{"compound": "Sc4Nb3VSi4", "space_group": "I-42m", "method": "r2SCAN meta-GGA", "remark": "doubtful: the cell and its end members may not have kept one structure", "energy of mixing from ScNbSi and ScVSi in the P4/nmm structure [meV/atom]": 11.77}
{"compound": "Sc4NbV3Si4", "space_group": "I-42m", "method": "PBEsol+SOC", "remark": "doubtful: it includes the strain energy of another functional's geometry", "energy of mixing from ScNbSi and ScVSi in the P4/nmm structure [meV/atom]": 7.282}